With r2SCAN+rVV10, we obtain for Rb2RuBr4F2 (I4/mmm, #139) a net magnetic moment μ of 0.0 μB/atom. With r2SCAN+U, we obtain for Ra2BiFeO6 (Fm-3m) a net magnetic moment μ of 0.0 μB/atom. With r2SCAN, we obtain for La3Co2Sn4Sb3 (Cmmm) a net magnetic moment μ of 0.0 μB/atom. With r2SCAN, we obtain for B2C2N (I41/amd, #141) a net magnetic moment μ of 0.0 μB/atom. Calculations on Fe2NiIrPt (P2/m) with r2SCAN yield a net magnetic moment μ of 0.0 μB/atom. With r2SCAN, we obtain for Be4ZrN4 (P2/m, #10) a net magnetic moment μ of 0.0 μB/atom. Calculations on RbTaTe3 (P63/mmc) with HSEsol yield a net magnetic moment μ of 0.0 μB/atom. Calculations on α-UO3 (P-3m1, #164) with r2SCAN yield a net magnetic moment μ of 0.0 μB/atom. With r2SCAN+U, we obtain for KCuNiF6 (R-3m) a net magnetic moment μ of 0.0 μB/atom. Calculations on CsLi2Au3S3 (Pmma, #51) with r2SCAN+rVV10 yield a net magnetic moment μ of 0.0 μB/atom. With PBE, we obtain for Ti3VFe2P3 (Amm2, #38) a net magnetic moment μ of 0.0 μB/atom. Calculations on Tl2ZrS3 (P21/m, #11) with PBE yield a net magnetic moment μ of 0.0 μB/atom. With r2SCAN, we obtain for ordered RhPt2Ge0.5Si0.5 (Cm, #8) a net magnetic moment μ of 0.0 μB/atom. With PBE, we obtain for LaCuZnP2 (P21/c, #14) a net magnetic moment μ of 0.0 μB/atom. Calculations on Na2PtSe2 (Immm) with r2SCAN+rVV10 yield a net magnetic moment μ of 0.0 μB/atom. Calculations on Li2Mg3CuAs3 (P3m1) with r2SCAN yield a net magnetic moment μ of 0.0 μB/atom. Calculations on Rb2NaYF6 (I4/m, #87) with r2SCAN+rVV10 yield a net magnetic moment μ of 0.0 μB/atom. With PBE, we obtain for CuPdO2 (Pmmm, #47) a net magnetic moment μ of 0.0 μB/atom. With r2SCAN+rVV10, we obtain for Cs2BaCaSb2 (Pccm) a net magnetic moment μ of 0.0 μB/atom. Calculations on NiClF (P3m1, #156) with r2SCAN+U+rVV10 (remark: the magnetic order is undecided) yield a net magnetic moment μ of 0.0 μB/atom. Calculations on Ti2CuAg (Pmma, #51) with optB86b-vdW yield a net magnetic moment μ of 0.0 μB/atom. Calculations on La2SnTe3 (Pccm, #49) with HSEsol yield a net magnetic moment μ of 0.0 μB/atom. With r2SCAN+U, we obtain for Fe3W3O8 (C2, #5) (remark: the magnetic order is undecided) a net magnetic moment μ of 0.0 μB/atom. Calculations on TaCuGa (Cmcm, #63) with PBE yield a net magnetic moment μ of 0.0 μB/atom.